Formula  Symmetry  Theory  E_f [eV atom⁻¹]
Ag8Ga7BO16  C2/m  r2SCANh  -1.33